Simulation summary

Q: What does r2SCAN shifted to the HSE06 gap give for U3NiNa4N8 in C2/m?
A: The computed energy difference ΔE (absorption onset minus band gap) is 0.05 eV, the direct-transition absorption onset at α = 10 × 10⁴ cm⁻¹ is 2.61 eV, the absorption coefficient at 589 nm from direct transitions is 0.00 per μm and the ideal solar conversion efficiency of a 0.5 micron thick PV cell without phonon-assisted absorption is 16.5 %.